We ran r²SCAN with HSE06 band edges on the N_As defect in VRuAs (F-43m, no. 216) (at the chemical potential limit most favorable to the defect) (remark: further charges may be stable) and found that its E_form at the VBM (q = +2) is 5.06 eV, its E_form at the VBM (q = +1) is 5.36 eV, its E_form at the VBM (q = 0) is 5.50 eV and its E_form at the VBM (q = -2) is 8.28 eV. We ran r²SCAN with HSE06 band edges on the Sb_Sn defect in Cu4CdZnSn2S8 (P-42m, no. 111) (1d site at (0.5, 0.5, 0), at the chemical potential limit giving the lowest defect formation energy) and found that its E_form at the VBM (q = +1) is 0.27 eV, its E_form at the VBM (q = 0) is 0.97 eV and its E_form at the VBM (q = -1) is 2.03 eV.